* interstitial Fe atom close to the interface between SiO$_{2}$ and Si(001) (model no. 2), d = 1.5 Å into Si from interface 1, O-bonded (4) for q = +2, Si-bonded (6) for q = -2: hybrid DFT (HSE06) (remark: one site in one model; shallow levels aren't counted; includes a wider rearrangement of the stack; the defect moves or rebonds away from this site; a charge may be bound only by the small cell; its depth differs with its charge) equilibrium trap charge state with E$_{F}$ at E$_{v}$ of Si 2 e, q(E$_{F}$ = E$_{C}$), Si 0.00 e